LiN3 (space group C2/m) by r2SCAN+D3 => single-crystal elastic constant C33 156 GPa, single-crystal elastic constant C44 4.9 GPa, single-crystal elastic constant C66 24.2 GPa
Y2Fe14B (space group No. 136) by r2SCAN => formation energy per atom -0.1 eV atom⁻¹